Simulation summary

When C on Si's site near the interface of HfO2/SiO2 on Si0.75Ge0.25(001) strained to Si (3.1 Å below interface 1 on the Si<sub>0.75</sub>Ge<sub>0.25</sub> side, top SiO<sub>2</sub>/Si<sub>0.75</sub>Ge<sub>0.25</sub>(001) interface) is calculated with hybrid DFT (HSE06) (remark: one site in one model; shallow levels aren't counted), the charge state stable throughout the band gap of Si<sub>0.75</sub>Ge<sub>0.25</sub> is 0.00 e.